Computed values

Within r²SCAN + harmonic transition-state theory, a Si dangling bond (three C back-bonds) near the nitrided SiO2/4H-SiC(0001) and (000-1) interfaces (0.7 Å into the 4H-SiC from interface 1, the Si face, (0001), of 4H-SiC against nitrided SiO2, total charge 0, reaction: Si-H + HF → Si-F + H2) (remark: one path at one site in one model; the products have a lower arrangement; only H's modes are counted; no tunnelling; not checked against measurements) is found to have a kr,H/kr,D at 125 °C of 1.8 and a kr,H/kr,D at 400 °C of 1.9. Within RPBE//r²SCAN+rVV10, the reaction H* + H* → H2(g) (recombinative desorption) at two bonded surface atoms (In-H and As-H) on otherwise adsorbate-free InAs(110) surface (1.57 nm² surface cell) (remark: r2SCAN+rVV10 missed its lab check on barriers) is found to have an E_act of 1.24 eV and an energy barrier of the reverse surface reaction, from adsorbed products of 1.55 eV. polar orthorhombic Hf0.5Zr0.5O2 (Pca2₁) with C on 3.12% of anion sites, charge-compensated by vacancies on 3.12% of O sites (no applied stress, random alloy modelled by one Hf16Zr16C2O60 SQS, single-domain, axis convention: 1 the longest axis, 3 parallel to P on the fluorite-referenced branch) was studied in LDA (remark: not checked against measurements), where its elastic tensor component C11 equals 388 GPa, its elastic tensor component C22 equals 414 GPa, its elastic tensor component C33 equals 411 GPa, its elastic tensor component C23 equals 147 GPa, its elastic tensor component C13 equals 134 GPa and its elastic tensor component C12 equals 161 GPa. Within r2SCAN, an O atom (bonded to 1 In, 1 Ga and 1 Zn at 1.83 to 2.17 Å) in a-InGaZnO (In:Ga:Zn = 2:1:1) (quenched sample no. 8, free of defects) (remark: such values missed their lab check; a learned potential made the glass) is found to have a ¹⁷O QCC (C_Q) of 2.25 MHz and an asymmetry parameter of the nuclear quadrupole interaction of 0.42. A Zn atom (bonded to 4 O; 3.58 Å from the defect) at an O vacancy with one H 2.1 Å away (charge -1; as H on metal; the missing O was bonded to 1 Ga and 2 Zn; the metals nearest to the vacant site are Zn at 1.4 Å, Ga at 1.6 Å, Zn at 2.8 Å, Zn at 3.4 Å and Zn at 3.6 Å) in InGaZnO4 with an amorphous structure was studied in r2SCAN (remark: such values missed their lab check; a learned potential made the glass; metals trap two of the electrons, and in HSE06 such forms are almost never as stable as charge +1), where its C_Q (e²qQ/h) of ⁶⁷Zn equals 44.5 MHz and its asymmetry parameter of the nuclear quadrupole interaction equals 0.43. Within r²SCAN on HSE06 geometries, the Fe-Li pair (Fe_Ga–Li_i) in wurtzite gallium mononitride (charge 0, spin 2, about Cs symmetry, nucleus: Ga with 4 N at 1.91 to 1.97 Å, 3.19 Å from the atom with the most spin) is found to have an e²qQ/h for ⁶⁹Ga of -6.92 MHz and a spin density integrated over the atom's Voronoi cell of 0.008 electrons. Within r2SCAN, the O-vacancy pair (O_N–v_N) in wurtzite aluminium nitride [P6_3mc] (defect charge -2, Cs point symmetry) is found to have a mean separation of the defect's oxygen atom from 2 neighbouring aluminum atoms of 1.808 Å and a total spin moment m_spin of 0 μ_B. The H-O pair (H_i–O_i) in A-type lanthanum sesquioxide (charge +1, at a 6-fold site of O, C1 symmetry, atom: the defect's H, with 1 O and 3 La as neighbours) was studied in r2SCAN, where its H···A distance (A = nearest acceptor faced by O–H, here O) equals 2.05 Å, its donor–acceptor distance d(O···O) for the closest acceptor faced by O–H equals 3.02 Å and its ∠O–H···O (nearest acceptor faced by O–H) equals 175 deg. interstitial O atom in the vicinity of the a-ZrO2/a-Al2O3 interface (charge-dependent bonding (+2: 2 Al + 1 Zr, -2: 3 Al), 0.9 Å within a-Al2O3 from interface 1) was studied in HSE06 (remark: one site in one model; the defect moves or rebonds away from this site; not converged with the cell's size; its depth differs with its charge; this method missed its lab check; includes rebonding), where its offset ΔQ of the potential energy minima in the configuration coordinate diagram, 0/-2 equals 22.5 amu^½ Å. Within TASK, V_Ga near the interface of SiO2 on polar Al0.25Ga0.75N surfaces (depth 3.2 Å into Al0.25Ga0.75N from interface 1 (metal-face Al0.25Ga0.75N(0001)/SiO2 interface), bonded to 4 N) (remark: one site in one model; the same calculation in HSE06 missed its lab check) is found to have a (0/-1) charge transition level above the VBM of Al0.25Ga0.75N of 1.02 eV and a (-1/-2) charge transition level above the VBM of Al0.25Ga0.75N of 1.58 eV. Within optB88-vdW//rev-vdW-DF2, the reaction 3 Al(CH3CH(CH2)CH3)3(g) + Ni(CH2CHCH2)2(g) → NiAl(s) + 2 Al(CH3CH(CH2)CH3)2(CH2CHCH2)(g) + 5 CH3C(CH2)CH3(g) + 5/2 H2(g) (remark: this method missed its lab check, putting depositions too far uphill) is found to have a reaction energy without zero-point or thermal corrections of 1.51 eV, a Gibbs reaction energy at 200 °C, all gases at 1 bar each of -3.06 eV, a Gibbs reaction energy at 300 °C, all gases at 1 bar each of -3.87 eV and a Gibbs reaction energy at 400 °C, all gases at 1 bar each of -4.69 eV. the reaction Al(C2H5)2(acac)* → Al(C2H5)(acac)* + C2H5* on Al/Cu-terminated η2-CuAl(001) (axes b < c < a) (acac: acetylacetonate) was studied in RPBE//rev-vdW-DF2 (remark: this method puts whole depositions too far uphill), where its surface reaction energy ΔE, each adsorbate in its own cell equals -0.70 eV. Within PBEsol, a single cobalt adatom on the (111) surface of copper with quarter-monolayer carbon coverage (remark: the same calculation in r2SCAN+rVV10 missed its lab check on metal adatoms; the adatom is metastable, as it's lower once it enters or rearranges the surface; functionals disagree on its spin; the added element's arrangement is assumed) is found to have an adatom binding energy relative to the free atom (negative = bound) of -7.096 eV. Within RPBE on r²SCAN geometries, the recoil ejection of Si from the surface of bare 4H-SiC(11-20) (kick along the outward normal to the Si atom, which has 3 Si-C bonds to the surface and lies 0.23 Å below the highest atom, 1.07 nm² cell at 0 K) (remark: not checked against measurements) is found to have a frozen-geometry removal energy E_rem of neutral Si of 10.21 eV. Hf replacing Al near the interface of an amorphous HfO2 layer on amorphous Al2O3 (z = 1.1 Å into a-Al2O3 (z = 0 at interface 1), bonding neighbors: 5 O) was studied in TASK (remark: one site in one model; a metastable level in HSE06; not converged with the cell's size; the same calculation in HSE06 missed its lab check), where its 0/-1 CTL referenced to the VBM of amorphous HfO2 equals 3.92 eV. An O atom (neighbours Ga at 1.83 Å (which has 4 O), Ga at 1.88 Å (4 O), Zn at 2.02 Å (4 O)) in amorphous In-Ga-Zn oxide (In:Ga:Zn = 1:3:2) (defect-free, quenched sample 5, 1 eV broadening, energy scale calibrated to ZnO's measured peak) was studied in LAK with a full core hole on r²SCAN geometries (remark: not checked against measurements; a learned potential made the glass), where its maximum cross-section σ_max of the 1st of 4 O K-edge absorption peaks equals 1.15 Mb, its O K-edge absorption cross section at the 2nd of 4 peaks equals 0.97 Mb, its σ_peak (O K-edge XAS, peak 3 of 4) equals 0.40 Mb and its O K-edge XAS peak cross-section (peak 4 of 4) equals 0.45 Mb.